First-principles data

crystal	space group	method	result
RbPbAlTe3	Cmcm	r2SCAN+rVV10	mean Bader charge on rubidium atoms 0.80 e; mean Bader charge on lead atoms 0.78 e; mean Bader charge on aluminum atoms 1.91 e; mean Bader charge on tellurium atoms -1.17 e
NiIr5	Cm	r²SCAN	calculated fundamental gap including spin–orbit effects 0.00 eV